1L-MoS2, one impact of a neutral 25 eV H atom, incident along the normal, on a line that passes 1.44 Å from S at the top and 1.89 Å from S at the top, slab at 0 K by RPBE molecular dynamics (remark: not checked against measurements; one trajectory, not a mean) -> kinetic energy of the transmitted H 24.94 eV, share of its energy that the transmitted H keeps 99.7 %
fluorinated monoclinic HfO2(-111), with 18.3 F per nm², one impact of a neutral 25 eV H atom, incident along the normal, on a line that passes 1.14 Å from F 1.0 Å above the top and 1.30 Å from Hf 0.5 Å below the top, slab at 0 K by r2SCAN molecular dynamics (remark: not checked against measurements; the slab is thin for this impact; one trajectory, not a mean) -> kinetic energy of the transmitted H 20.51 eV, share of its energy that the transmitted H keeps 82.1 %, exit angle of the transmitted H (from the normal) 33 degrees, scattering angle of the transmitted H (from its incident direction) 33 degrees